compound	symmetry	system	method	remark	formation energy [eV]
cubic AlGa3N4	P-43m, No. 215	neutral vacant Al site, 32-atom cell, μi = μi(pure element)	WC	doubtful: it includes the strain energy of another functional's geometry	9.38
α-MgPd3	I4/mmm	neutral Pd vacancy (site 2 of 3), 32-atom cell, Pd-rich	DFT-PBE	-	1.35
trigonal Al3CuPt	P-3m1, No. 164	neutral vacant Cu site, 30-atom cell, μi = μi(pure element)	LAK	doubtful: it includes the strain energy of another functional's geometry	0.83
PtNi3Ge2Si2	Pm	neutral Si-on-Ni antisite (site 1 of 3), 32-atom cell, from the pure elements	MACE-MPA-0 (machine-learned potential)	-	2.22
tetragonal Co9S8	I4/mmm, No. 139	neutral antisite Co on the S sublattice (4-fold site), Co-rich limit, 34-atom supercell	PET-OMat-S (machine-learned potential)	-	2.92
α-quartz GeO2	P3121	neutral Ge vacancy, 27-atom cell, Ge-rich	DFT-PBEsol	-	12.07
hexagonal MoTiN2	P63/mmc, No. 194	neutral antisite Ti on the Mo sublattice, 32-atom cell, μi = μi(pure element)	DFT (LDA)	doubtful: it includes the strain energy of another functional's geometry	-1.98
R8 Ge	-	neutral vacancy (site 1 of 2), in-plane strain: +1% biaxial, plane: (0001), cell size: 32 atoms, μi = μi(pure element)	DFT-PBE	-	1.29
monoclinic Al3Cu2Ni	P2/m, No. 10	neutral vacant Al site (next to 4 Cu and 4 Ni), 24-atom cell, μi = μi(pure element)	DFT-PBE	-	1.36
orthorhombic NbTaCN	Pmm2, No. 25	neutral O in an interstitial position, 32-atom cell, μi = μi(pure element)	SevenNet-l3i5 (machine-learned potential)	-	0.98
tetragonal W2B	I4/mcm, No. 140	neutral H in an interstitial position, B-rich limit, 24-atom supercell	DFT-PBEsol	-	0.64
monoclinic Al3GaO6	Pm, No. 6	neutral Ga self-interstitial, 30-atom cell, μi = μi(pure element)	PET-OMat-S (machine-learned potential)	-	6.54
A15 IrTi3	-	neutral vacant Ti site, Ir-rich limit, 32-atom supercell	DFT-r2SCAN	-	1.54
cubic Li2O	Fm-3m, No. 225	neutral O self-interstitial, Li-rich limit, 48-atom supercell	DFT-PBEsol	-	6.81
monoclinic SnGe3	Cm, No. 8	neutral antisite Sn on the Ge sublattice (site 2 of 9), Sn-rich limit, 24-atom supercell	DFT (LDA)	-	0.11
Ge5Si	P21	neutral Ge-on-Si antisite, 24-atom cell, Ge-rich	revPBE	-	0.06
cubic CaSO4	F-43m, No. 216	neutral vacant S site, 24-atom cell, μi = μi(pure element)	DFT (LDA)	doubtful: it includes the strain energy of another functional's geometry	14.86
tetragonal Pt6ZrCaB	P4mm, No. 99	neutral vacant Ca site, 36-atom cell, μi = μi(pure element)	PET-MAD-S 1.6 (machine-learned potential)	-	4.00
rock-salt SnTe	-	neutral vacant Te site, Te-rich limit, 32-atom supercell	PET-OMat-S (machine-learned potential)	-	1.78
Ni2Zn3Si	Fd-3m	neutral Ni vacancy, 24-atom cell, from the pure elements	DFT-PBE	-	1.43
rock-salt SnSe	-	neutral vacant Sn site, Se-rich limit, 32-atom supercell	PET-MAD-S 1.6 (machine-learned potential)	-	-0.21
hexagonal TaMo2NbS8	P-6m2, No. 187	neutral antisite S on the Mo sublattice, 36-atom cell, μi = μi(pure element)	MACE-MPA-0 (machine-learned potential)	doubtful: it includes the strain energy of another functional's geometry	5.02
rhombohedral Ti2Si3C5	R3m, No. 160	neutral vacant C site (site 4 of 5), 40-atom cell, μi = μi(pure element)	DFT-PBEsol	-	1.44
trigonal Zn3MgO4	P3m1, No. 156	neutral O self-interstitial, 32-atom cell, μi = μi(pure element)	MACE-MPA-0 (machine-learned potential)	-	1.36